Task: estimate the r2SCAN result for La2Pt3Ag3 [Amm2] ((001) biaxial strain, ε = +2.4%).
Answer: lattice constant a 4.703 Å, b lattice parameter 5.986 Å, unit-cell parameter c 12.30 Å, ρ 11.38 g/cm³, nearest-neighbor distance averaged over all atoms 2.879 Å and minimum first-shell coordination distance d_min of Ag 2.815 Å

Q: What does r2SCAN give for CuZnAs [P6_3mc] ((11-20) biaxial strain, ε = -3%)?
A: The lattice constant a is 4.081 Å, the unit-cell parameter c is 6.929 Å, the ρ is 6.604 g/cm³, the nearest-neighbor distance averaged over all atoms is 2.379 Å, the minimum first-shell coordination distance d_min of As is 2.375 Å and the longest As bond length in the first coordination shell is 2.672 Å.

Q: What does r2SCAN give for NbRu5CoAl5 [I-4m2] (external pressure of 12 GPa)?
A: The lattice constant a is 4.169 Å, the unit-cell parameter c is 17.65 Å, the ρ is 8.575 g/cm³, the nearest-neighbor distance averaged over all atoms is 2.533 Å, the minimum first-shell coordination distance d_min of Al is 2.505 Å and the longest Al bond length in the first coordination shell is 3.024 Å.

Task: estimate the r2SCAN result for La4GeP2Se [P2/m].
Answer: lattice constant a 7.512 Å, b lattice parameter 4.313 Å, unit-cell parameter c 7.521 Å, ρ 5.550 g/cm³ and nearest-neighbor distance averaged over all atoms 3.034 Å